Relaxed structures from a DFT study of these cases:
- perovskite CaTiO3 with 4 K for Ca and 4 Nb for Ti in 8 formula units; one quasi-random cell, stress-free
- perovskite KNbO3; stress-free

They can include metastable forms, forms that only their symmetry keeps from distorting, and reference structures, such as a clean host or a free molecule. Many lattices were held, and may come from another functional. Learned potentials proposed many of the starting structures, and made any amorphous part.

A crystal, started in the perovskite structure (4 Ca, 4 K, 4 Nb, 24 O and 4 Ti atoms), loosely relaxed in PBEsol with the lattice free:
40
Lattice="7.9624 0.0003 0.0028 0.0003 7.803 0.003 0.0029 0.003 7.748" pbc="T T T"
K 3.94 0.033 0.005
O 2.102 1.877 0.008
O 5.935 2.07 0.009
K 3.921 3.815 0.004
Ca 7.692 3.817 0.028
O 0.037 5.628 1.594
O 0.067 2.12 1.701
O 6.372 7.795 1.753
Ti 1.861 1.983 1.889
Nb 1.901 5.806 1.886
O 1.74 7.793 1.949
Ti 5.869 1.85 1.971
O 2.163 3.888 1.971
O 5.912 3.918 2.04
Nb 5.906 5.843 1.977
O 4.097 1.67 2.166
O 4.048 6.125 2.241
Ca 0.079 0.107 3.868
Ca 3.469 0.06 3.898
O 6.297 1.723 3.88
O 1.842 1.786 3.89
K 0.025 3.86 3.874
K 3.882 3.852 3.882
O 1.786 5.968 3.882
O 6.422 6.078 3.878
O 4.096 6.147 5.51
O 4.054 1.678 5.609
O 5.897 3.903 5.696
Nb 5.911 1.923 5.789
Ti 1.887 2.073 5.84
O 2.139 3.883 5.802
Nb 5.911 5.89 5.793
O 1.709 7.756 5.824
Ti 1.813 5.874 5.858
O 6.403 7.795 6.012
O 0.039 2.133 6.067
O 0.045 5.605 6.169
Ca 0.114 0.218 7.742
O 5.808 5.723 7.748
O 2.269 5.87 7.749

A crystal, started in the perovskite structure (CaKNbTiO6), loosely relaxed in PBEsol with the lattice free:
{"group": "Cc", "cell": {"a": 11.007, "b": 10.969, "c": 8.042, "beta": 90.47}, "sites": [["Ca", "4a", 0.0204, 0.0018, 0.9799], ["Ca", "4a", 0.2548, 0.2411, 0.9417], ["K", "4a", 0.2482, 0.2431, 0.4969], ["K", "4a", 0.4947, 0.0015, 0.4943], ["Nb", "4a", 0.2503, 0.4949, 0.2374], ["Nb", "4a", 0.4947, 0.2515, 0.2389], ["O", "4a", 0.0301, 0.244, 0.0068], ["O", "4a", 0.1139, 0.1182, 0.2763], ["O", "4a", 0.1216, 0.1199, 0.7431], ["O", "4a", 0.1251, 0.375, 0.2776], ["O", "4a", 0.1258, 0.3705, 0.7405], ["O", "4a", 0.2387, 0.0231, 0.0083], ["O", "4a", 0.2554, 0.4634, 0.0087], ["O", "4a", 0.3694, 0.1318, 0.265], ["O", "4a", 0.3696, 0.1249, 0.747], ["O", "4a", 0.3712, 0.3722, 0.7313], ["O", "4a", 0.3826, 0.3865, 0.303], ["O", "4a", 0.4702, 0.2687, 0.0097], ["Ti", "4a", 0.0074, 0.2445, 0.2312], ["Ti", "4a", 0.2539, 0.0004, 0.2314]]}

A crystal, started in the perovskite structure (4 Ca, 4 K, 4 Nb, 24 O and 4 Ti atoms), relaxed in PBEsol with the lattice free:
40
Lattice="7.7898 -0.0084 0.0036 -0.0084 7.9357 0.0051 0.0036 0.0052 7.7702" pbc="T T T"
K 3.855 -0.002 0.048
O 5.961 1.582 0.049
O 1.851 1.71 0.046
K 3.818 3.817 0.044
Ca 0.081 4.186 0.035
O 1.631 6.052 0.036
O 6.178 6.12 0.042
Ca 0.09 0.105 0.076
O 6.125 3.851 1.707
O 1.688 3.876 1.796
O 3.911 5.69 1.773
O 0.024 1.545 2.003
Ti 1.853 2.021 1.969
O 3.948 2.001 2.033
Ti 5.811 2.046 1.963
Nb 1.988 5.968 2.044
Nb 5.829 5.971 2.043
O 0.004 6.155 2.195
O 2.158 7.844 2.185
O 5.628 7.804 2.317
Ca 0.092 0.172 3.93
Ca 3.812 0.411 3.91
O 1.92 1.918 3.925
O 5.919 2.016 3.932
K 0.042 3.944 3.936
K 3.805 3.872 3.948
O 5.725 5.562 3.931
O 2.099 5.741 3.928
O 5.621 7.834 5.541
O 0.012 6.15 5.646
O 2.155 7.818 5.648
O 3.917 1.997 5.841
O 0.014 1.514 5.861
Ti 1.891 2.047 5.914
Nb 5.855 2 5.901
Nb 5.778 5.978 5.854
Ti 1.911 6.06 5.855
O 3.916 5.716 6.05
O 1.685 3.828 6.061
O 6.132 3.867 6.156

A crystal, started in the perovskite structure (4 Ca, 4 K, 4 Nb, 24 O and 4 Ti atoms), relaxed in r2SCAN+rVV10 with the lattice free:
40
Lattice="7.8006 -0.0103 0.0027 -0.0103 7.9008 0.0056 0.0027 0.0057 7.7891" pbc="T T T"
K 3.864 0 0.047
O 5.976 1.589 0.045
O 1.83 1.769 0.041
K 3.82 3.792 0.048
Ca 0.105 4.048 0.047
O 1.615 5.986 0.034
O 6.2 6.112 0.04
Ca 0.103 0.086 0.072
O 6.131 3.844 1.71
O 1.706 3.87 1.844
O 3.92 5.683 1.766
O 0.024 1.565 2.006
Ti 1.858 1.991 1.994
O 3.954 1.989 2.034
Ti 5.806 2.023 1.976
Nb 1.982 5.934 2.04
Nb 5.836 5.93 2.045
O 2.152 7.823 2.121
O 0.007 6.144 2.225
O 5.648 7.778 2.325
Ca 0.039 0.151 3.938
Ca 3.793 0.325 3.927
O 1.927 1.874 3.93
O 5.923 2.024 3.94
K 0.039 3.924 3.945
O 5.719 5.548 3.938
O 2.148 5.796 3.934
K 3.795 3.851 3.955
O 5.633 7.802 5.544
O 0.016 6.145 5.631
O 2.154 7.794 5.73
O 0.012 1.532 5.869
Ti 1.896 2.032 5.924
O 3.921 1.991 5.856
Nb 5.853 1.984 5.91
Nb 5.782 5.936 5.883
Ti 1.894 6.025 5.878
O 1.701 3.829 6.03
O 3.929 5.697 6.075
O 6.146 3.859 6.173

A crystal, started in the perovskite structure (4 Ca, 4 K, 4 Nb, 24 O and 4 Ti atoms), relaxed in LDA with the lattice free:
40
Lattice="7.7246 -0.0129 0.0027 -0.013 7.7536 0.0026 0.0026 0.0027 7.7223" pbc="T T T"
K 3.854 -0.004 0.044
Ca 0.141 0.08 0.05
O 5.923 1.549 0.049
O 1.774 1.843 0.041
K 3.78 3.706 0.048
Ca 0.162 3.812 0.05
O 1.538 5.803 0.038
O 6.16 6.08 0.042
O 6.097 3.797 1.666
O 3.884 5.584 1.722
O 1.695 3.814 1.901
O 0.017 1.535 1.981
Ti 1.85 1.9 1.985
Ti 5.737 1.937 1.971
O 3.904 1.968 2.021
Nb 1.939 5.801 1.995
Nb 5.784 5.784 2.002
O 2.15 7.704 1.977
O 0.012 6.078 2.274
O 5.581 7.661 2.355
Ca 7.652 0.131 3.893
Ca 3.694 0.189 3.903
O 1.901 1.755 3.902
O 5.888 2.052 3.902
K 3.724 3.777 3.916
K 0.029 3.856 3.909
O 5.64 5.425 3.905
O 2.212 5.828 3.905
O 5.562 7.671 5.441
O 0.016 6.071 5.533
O 0.011 1.496 5.821
Nb 5.786 1.913 5.848
Ti 1.884 1.969 5.848
O 3.871 1.973 5.8
Nb 5.741 5.785 5.837
Ti 1.869 5.89 5.824
O 2.146 7.673 5.818
O 1.689 3.788 5.907
O 3.89 5.588 6.052
O 6.119 3.802 6.158
